Calculated properties

We ran LAK on r2SCAN geometries on the 24 Ga atoms in low-density amorphous InGaZnO<sub>4</sub> (4.75 g/cm³) (melt-quench model no. 6, without defects) (remark: such values missed their lab check; a learned potential made the glass) and found that its mean absolute ⁷¹Ga NQCC (C_Q) over all Ga nuclei is 17.7 MHz and its mean absolute value of C_Q (eQV_zz/h) for ⁷¹Ga in the 22 GaO4 units is 18.0 MHz.